Computed values

clean AlN(000-1)-2×2 with Al adatoms, reaction Ga(CH3)3(g) → Ga(CH3)2* + CH3* (dissociative adsorption; Ga(CH3)2 goes to the N rest atom and CH3 to the Al adatom) at an adatom and the nearest rest atom (bare Al and bare N), 1.00 nm² cell | r2SCAN+rVV10 | d(Ga–N) at the TS (bond formed) 1.98 Å | d(C–Al) at the TS (bond formed) 2.20 Å | TS bond length of the Ga–C bond that is cleaved 2.17 Å | lower limit of the transition-state imaginary frequency 141 cm⁻¹